| formula | space group | method | remark | average volume per atom [Å3/atom] |
|---|---|---|---|---|
| Mn4C | Pm-3m | PBEsol | doubtful | 10.3 |